Calculated properties

| formula | system | method | remark | result |
|---|---|---|---|---|
| InGaZnO₄ quenched into the amorphous state at 3 K ps⁻¹ | O atom (neighbours Zn at 1.87 Å (which has 4 O), Zn at 1.93 Å (4 O), In at 2.07 Å (5 O)), no defects, quench #1, broadening = 1 eV, energy calibrated to expt. ZnO peak | r2SCAN with half a core hole | such values missed their lab check; a learned potential made the glass | O K-edge absorption onset at a cross section of 0.25 Mb 531.40 eV; O K-edge XAS centroid (528–548 eV) 538.83 eV; E_peak (O K-edge XAS, peak 1 of 3) 533.0 eV; photon energy of O K-edge absorption peak 2 of 3 536.9 eV; O K-edge absorption peak energy (3rd of 3 peaks) 538.8 eV |
| a-InGaZnO (In:Ga:Zn = 10:1:1) | O atom (neighbours In at 2.06 Å (which has 5 O), In at 2.09 Å (6 O), In at 2.10 Å (5 O)), no defects, quench #1, broadening = 1 eV, energy calibrated to expt. ZnO peak | r2SCAN with half a core hole | such values missed their lab check; a learned potential made the glass | O K-edge absorption onset at a cross section of 0.25 Mb 531.25 eV; O K-edge XAS centroid (528–548 eV) 538.28 eV; E_peak (O K-edge XAS, peak 1 of 4) 533.4 eV; photon energy of O K-edge absorption peak 2 of 4 535.5 eV; O K-edge absorption peak energy (3rd of 4 peaks) 539.7 eV; O K-edge XANES peak energy (peak 4 of 4) 543.6 eV |
| non-crystalline In₂O₃ | O atom (neighbours In at 2.07 Å (which has 5 O), In at 2.08 Å (6 O), In at 2.09 Å (5 O)), no defects, quench #2, broadening = 1 eV, energy calibrated to expt. ZnO peak | r2SCAN with a full core hole | such values missed their lab check; a learned potential made the glass | O K-edge absorption onset at a cross section of 0.25 Mb 531.43 eV; O K-edge XAS centroid (528–548 eV) 538.48 eV; E_peak (O K-edge XAS, peak 1 of 2) 533.0 eV; photon energy of O K-edge absorption peak 2 of 2 538.4 eV |
| a-InGaZnO (In:Ga:Zn = 1:3:2) | O atom (neighbours Ga at 1.93 Å (which has 4 O), Ga at 1.96 Å (3 O), Ga at 2.01 Å (4 O), In at 2.41 Å (5 O); 2.36 Å from the defect) at an O vacancy (charge 0; the missing O was bonded to 3 Ga; nearest metals Ga at 1.4 Å, Ga at 1.7 Å, Ga at 2.1 Å, Ga at 3.5 Å and Ga at 3.5 Å), spectral broadening 1 eV, measured ZnO peak used as the energy calibration standard | LAK with a full core hole on r2SCAN geometries | such values missed their lab check; a learned potential made the glass | O K-edge absorption onset at a cross section of 0.25 Mb 532.54 eV; O K-edge XAS centroid (528–548 eV) 538.43 eV; E_peak (O K-edge XAS, peak 1 of 3) 533.7 eV; photon energy of O K-edge absorption peak 2 of 3 536.3 eV; O K-edge absorption peak energy (3rd of 3 peaks) 538.3 eV |
| a-InGaZnO (In:Ga:Zn = 4:1:1) | O atom (neighbours Ga at 1.96 Å (which has 4 O), In at 2.11 Å (5 O), In at 2.16 Å (5 O), In at 2.65 Å (6 O); 1.96 Å from the defect) at an O vacancy (charge +2; the missing O was bonded to 3 In and 1 Ga; nearest metals In at 2.2 Å, In at 2.3 Å, In at 2.4 Å, Ga at 2.4 Å and In at 3.1 Å), spectral broadening 1 eV, measured ZnO peak used as the energy calibration standard | r2SCAN with half a core hole | such values missed their lab check; a learned potential made the glass | O K-edge absorption onset at a cross section of 0.25 Mb 531.51 eV; O K-edge XAS centroid (528–548 eV) 538.53 eV; E_peak (O K-edge XAS, peak 1 of 3) 534.1 eV; photon energy of O K-edge absorption peak 2 of 3 539.7 eV; O K-edge absorption peak energy (3rd of 3 peaks) 545.4 eV |
| a-InGaZnO (In:Ga:Zn = 5:1:3) | O atom (neighbours Zn at 1.94 Å (which has 4 O), In at 2.16 Å (6 O), In at 2.17 Å (6 O), In at 2.23 Å (6 O)), no defects, quench #4, broadening = 1 eV, energy calibrated to expt. ZnO peak | r2SCAN with half a core hole | such values missed their lab check; a learned potential made the glass | O K-edge absorption onset at a cross section of 0.25 Mb 532.05 eV; O K-edge XAS centroid (528–548 eV) 538.29 eV; E_peak (O K-edge XAS, peak 1 of 3) 534.1 eV; photon energy of O K-edge absorption peak 2 of 3 539.1 eV; O K-edge absorption peak energy (3rd of 3 peaks) 545.7 eV |
| amorphous In-Ga-Zn oxide (In:Ga:Zn = 5:1:6) | O atom (neighbours Zn at 1.98 Å (which has 5 O), In at 2.08 Å (5 O), In at 2.18 Å (6 O), Zn at 2.38 Å (5 O)), defect-free, quenched sample 1, 1 eV broadening, energy scale calibrated to ZnO's measured peak | LAK with a full core hole on r2SCAN geometries | such values missed their lab check; a learned potential made the glass | O K-edge absorption onset at a cross section of 0.25 Mb 531.29 eV; O K-edge XAS centroid (528–548 eV) 538.22 eV; E_peak (O K-edge XAS, peak 1 of 3) 533.5 eV; photon energy of O K-edge absorption peak 2 of 3 536.1 eV; O K-edge absorption peak energy (3rd of 3 peaks) 543.4 eV |
| amorphous In-Zn mixed oxide with a molar In-to-Zn ratio of 1:3 | O atom (neighbours Zn at 1.95 Å (which has 4 O), Zn at 2.12 Å (4 O), In at 2.13 Å (5 O), In at 2.15 Å (5 O)), no defects, quench #3, broadening = 1 eV, energy calibrated to expt. ZnO peak | LAK with a full core hole on r2SCAN geometries | such values missed their lab check; a learned potential made the glass | O K-edge absorption onset at a cross section of 0.25 Mb 531.64 eV; O K-edge XAS centroid (528–548 eV) 538.51 eV; E_peak (O K-edge XAS, peak 1 of 3) 533.3 eV; photon energy of O K-edge absorption peak 2 of 3 535.0 eV; O K-edge absorption peak energy (3rd of 3 peaks) 537.3 eV |
| a-InGaZnO (In:Ga:Zn = 2:1:1) | O atom (neighbours Ga at 1.84 Å (which has 4 O), Zn at 1.94 Å (4 O), In at 2.03 Å (6 O)), no defects, quench #3, broadening = 1 eV, energy calibrated to expt. ZnO peak | r2SCAN with a full core hole | such values missed their lab check; a learned potential made the glass | O K-edge absorption onset at a cross section of 0.25 Mb 532.09 eV; O K-edge XAS centroid (528–548 eV) 538.75 eV; E_peak (O K-edge XAS, peak 1 of 2) 534.4 eV; photon energy of O K-edge absorption peak 2 of 2 538.3 eV |
| amorphous In-Ga-Zn oxide (In:Ga:Zn = 4:2:3) | O atom (neighbours Ga at 1.87 Å (which has 4 O), In at 2.22 Å (6 O), In at 2.32 Å (6 O)), defect-free, quenched sample 1, 1 eV broadening, energy scale calibrated to ZnO's measured peak | LAK with a full core hole on r2SCAN geometries | such values missed their lab check; a learned potential made the glass | O K-edge absorption onset at a cross section of 0.25 Mb 531.44 eV; O K-edge XAS centroid (528–548 eV) 537.81 eV; E_peak (O K-edge XAS, peak 1 of 2) 533.0 eV; photon energy of O K-edge absorption peak 2 of 2 536.6 eV |
| amorphous In-Zn mixed oxide with a molar In-to-Zn ratio of 1:1 | O atom (neighbours Zn at 1.95 Å (which has 4 O), Zn at 1.97 Å (5 O), Zn at 2.16 Å (5 O), In at 2.17 Å (6 O)), no defects, quench #3, broadening = 1 eV, energy calibrated to expt. ZnO peak | r2SCAN with a full core hole | such values missed their lab check; a learned potential made the glass | O K-edge absorption onset at a cross section of 0.25 Mb 531.40 eV; O K-edge XAS centroid (528–548 eV) 538.53 eV; E_peak (O K-edge XAS, peak 1 of 3) 533.8 eV; photon energy of O K-edge absorption peak 2 of 3 538.2 eV; O K-edge absorption peak energy (3rd of 3 peaks) 541.0 eV |